Calculated properties

Q: What does HISS give for TaAs2 (tantalum arsenide) in P6_422, hexagonal?
A: The calculated E_gap is 0.00 eV.

Task: estimate the DFT (PBEsol) result for CuSiAsO in R3m, rhombohedral (remark: doubtful: the gap is so narrow that the bands may be crossed or inverted).
Answer: calculated E_gap 0.12 eV

Task: estimate the DD-r2SCANH result for Cu2N2C2SO in Pm, monoclinic.
Answer: calculated E_gap 4.03 eV

Task: estimate the vdW-DF result for the Sr-Ca-La-Ni compound SrCa2LaNi in P4/mmm, tetragonal.
Answer: calculated E_gap 0.00 eV

Q: What does LAK give for Zr2SnS6 in P-3m1?
A: The calculated E_gap is 1.45 eV.

Task: estimate the AM05 result for Sc2ZrN3 (scandium zirconium nitride) in Immm, orthorhombic (uniaxial strain ε = -1% along [010]).
Answer: calculated E_gap 0.00 eV

Q: What does hybrid DFT (HSE06) give for the Sc-Fe-Au compound ScFeAu4 in P4/mmm, tetragonal?
A: The calculated E_gap is 0.00 eV.

Task: estimate the optB88-vdW result for the Mg-Y compound Mg3Y in Pm-3m, cubic.
Answer: calculated E_gap 0.00 eV

Task: estimate the hybrid DFT (HSE06) result for Y2SiSe in R-3m (on the lattice of Sc2SiSe).
Answer: calculated E_gap 0.00 eV

Q: What does DFT (PBEsol) give for GaIn3P2Sb2 in C2, monoclinic (remark: doubtful: the gap is so narrow that the bands may be crossed or inverted)?
A: The calculated E_gap is 0.12 eV.

Q: What does hybrid DFT (HSE06) give for AlSb (aluminum antimonide) in P4_2/mnm, tetragonal (-1.5% [110] uniaxial strain, lateral dimensions fixed)?
A: The calculated E_gap is 1.27 eV.
In experiments on unstrained AlSb (zincblende, F-43m), the band gap is 1.6 eV (0 K).

Q: What does hybrid DFT (HSE06) give for ZrMoN in Pmn21 (on the lattice of TiMoN)?
A: The calculated E_gap is 0.00 eV.

Task: estimate the HSEsol result for AlBN2 in Pm, monoclinic (biaxial ε∥ = -1.5%, (100) plane).
Answer: calculated E_gap 2.54 eV

Task: estimate the DSH+SOC result for Rb3NaAuICl2 in Pm (+2.25% shear strain between [100] and [010]).
Answer: calculated E_gap 4.60 eV

Task: estimate the HISS+SOC result for Sr4HfPbO8 (strontium hafnium lead oxide) in P2/m, monoclinic (under +4.5% shear between [001] and [010]).
Answer: calculated E_gap 4.30 eV

Task: estimate the WC result for SrZn2O3 (strontium zinc oxide) in Immm, orthorhombic.
Answer: calculated E_gap 1.25 eV